DFT results

1. cubic ordered Ge₀.₅Sn₂.₅N₄ in F4̄3m, +1.5% uniaxial strain along [001]: HSE06@PBE calculated band-gap energy 1.3 eV